First-principles data

- orthorhombic NbMoRhAl5 (Pmm2): TPSS (remark: doubtful: it includes the strain energy of another functional's geometry) ΔHf -0.4 eV/atom
- hexagonal Y2Ni2GeSi (P-6m2), on the lattice of La2Ni2GeSi: r2SCAN+SOC calculated band gap Eg 0.0 eV
- Sc3Ni2Zn (P4/mmm), +2.4% biaxial strain in the (100) plane: PBEsol (remark: without LO-TO splitting) ω_max(Γ) 261 1/cm
- tetragonal Cd6SeTe5 (P-4m2): HSE06 me* 0.10 mₑ
- monoclinic In2TaNbO8 (P2), +1.5% biaxial strain in the (010) plane, other dimensions held: LDA calculated direct band gap 3.314 eV
- hexagonal Ca3BSbO3 (P63/mmc): r2SCAN+D4 static dielectric constant ε0 12
- hexagonal PbO (P63/mmc): PBEsol density 10.62 g cm⁻³, average nearest-neighbor distance 2.601 Å, lattice parameter a 3.540 Å, lattice parameter c 6.433 Å, ⟨d⟩ from the O site to its 6 NNs 2.601 Å; vs observed: PbO (litharge, tetragonal, P4/nmm): density 9.334 g/cm³ (X-ray)
- orthorhombic La2HfO5 (Cmcm): PBEsol ΔHf -3.5 eV/atom
- trigonal GaAl3AsSb3 (P3m1), -1.2% uniaxial strain along [0001]: r2SCAN mean transverse strain ε_trans 0.233 %
- tetragonal ordered Zr2Si0.75Ge0.25 (P422): MACE-MPA-0 (machine-learned potential) average volume per atom 20 Å³/atom
- tetragonal Sc3HfZn4 (P4/mmm): PBEsol average volume per atom 18 Å³/atom
- TaCu2 (P6/mmm): LDA average DOS within approximately ±0.2 eV of the Fermi level 0.325 states/eV per atom, mean carrier speed at the Fermi energy 5.402 10⁵ m/s
- CaLaPd2As2 (P-3m1), +3.6% uniaxial strain along [11-20], other dimensions held: r2SCAN average DOS within approximately ±0.2 eV of the Fermi level 0.298 states/eV per atom, strain-induced change in total energy 13.79 meV/atom, σ (uniaxial, tension positive) 5.518 GPa
- rhombohedral HgIn4As4Te (R3m): HISS calculated direct band gap 0.400 eV, direction-averaged hole mass mh (harmonic mean) 0.108 mₑ
- monoclinic Zr2Co2Ag (C2/m): PET-OMat-S (machine-learned potential) average volume per atom 17 Å³/atom
- Tl2SnPbBr6 (R3): r2SCAN lowest zone-center optical phonon frequency (negative if imaginary) 28.66 1/cm, mean clamped-ion dielectric constant 4.659, mean long-wavelength refractive index 2.158